First-principles data

formula, space group, functional, remark, onset of direct absorption at 1 per μm [eV], calculated onset above band gap [eV], onset of direct absorption at 10 per μm [eV], direct absorption at 589 nm [per μm], efficiency of an ideal solar cell 0.5 μm thick by direct absorption [%]
TlPdGaF6, "P312, No. 149", r2SCAN shifted to the HSE06 gap, -, 3.84, 0.06, 6.26, 0.00, 0.2
CoF2, P42/mnm, r2SCAN+U shifted to the HSE06 gap, -, 6.21, 1.19, 7.21, 0.00, 0.0
Ba3Pb2(BO3)3Cl, "C2221, No. 20", r2SCAN shifted to the HSE06 gap+SOC, -, 4.20, 0.30, 4.61, 0.00, 0.0
YPO4·2H2O, C2/c, r2SCAN+rVV10 shifted to the HSE06 gap, -, 8.18, 0.38, 8.28, 0.00, 0.0
NaTl2AgF6, "R3, No. 146", r2SCAN shifted to the HSE06 gap, -, 3.89, 0.36, 4.00, 0.00, 0.2
Tl2UF6, "Immm, No. 71", r2SCAN+U shifted to the HSE06 gap, -, 4.66, 1.26, 6.66, 0.00, 0.2
LiNdOSe, "P4/nmm, No. 129", r2SCAN shifted to the HSE06 gap, 4f levels left out, 4.37, 0.80, 4.58, 0.00, 0.0
Ni2VBO6, "Pnma, No. 62", r2SCAN+U shifted to the HSE06 gap, -, 3.01, 0.03, 3.14, 0.00, 4.4
BiZnO2I, "P21/m, No. 11", r2SCAN shifted to the HSE06 gap+SOC, -, 3.14, 0.32, 3.57, 0.00, 3.2
Ba2SrMoO6, "P21/c, No. 14", r2SCAN shifted to the HSE06 gap, -, 3.97, 0.37, 4.14, 0.00, 0.1
SrB2O4 (strontium metaborate), "Cc, No. 9", r2SCAN shifted to the HSE06 gap, -, 7.97, 0.49, 8.39, 0.00, 0.0
Ag2ZnF8, "P4/mcc, No. 124", r2SCAN shifted to the HSE06 gap, -, 3.46, 0.41, 3.87, 0.00, 1.5
C6H12O6, "P21, No. 4", r2SCAN+rVV10 shifted to the HSE06 gap, -, 7.57, 0.24, 8.40, 0.00, 0.0
NaCaHoBr6, "P-31c, No. 163", r2SCAN+rVV10 shifted to the HSE06 gap, 4f levels left out, 5.62, 0.25, 5.79, 0.00, 0.0
AuSbF6, P-1, r2SCAN shifted to the HSE06 gap, -, 3.22, 0.25, 7.45, 0.00, 2.5
CoSO4 (cobalt sulphate), "Pmn21, No. 31", r2SCAN+U shifted to the HSE06 gap, -, 5.07, 0.36, 5.65, 0.00, 0.0
CsLuBeSe3, "Cmcm, No. 63", r2SCAN+rVV10 shifted to the HSE06 gap, -, 3.08, 0.12, 3.91, 0.00, 3.4
C16H10FNOS, P-1, r2SCAN+rVV10 shifted to the HSE06 gap, -, 3.33, 0.13, 3.37, 0.00, 2.0
CoSb(PO4)2, "P-1, No. 2", r2SCAN+U shifted to the HSE06 gap, -, 3.50, 0.45, 5.49, 0.00, 1.5
C7H13InO2, "P-1, No. 2", r2SCAN+rVV10 shifted to the HSE06 gap, -, 4.03, 0.13, 4.11, 0.00, 0.0
KTlGa2Br8, R-3, r2SCAN+rVV10 shifted to the HSE06 gap, -, 4.93, 0.02, 5.33, 0.00, 0.0
C18H20O8P2Pb, C2, r2SCAN+rVV10 shifted to the HSE06 gap, -, 5.17, 0.02, 5.21, 0.00, 0.0
C13H10FNO4S, "Pc, No. 7", r2SCAN+rVV10 shifted to the HSE06 gap, -, 3.76, 0.04, 3.87, 0.00, 0.4
C8H11FeO5, "P21/m, No. 11", r2SCAN+rVV10 shifted to the HSE06 gap, -, 3.65, 0.02, 3.91, 0.00, 0.7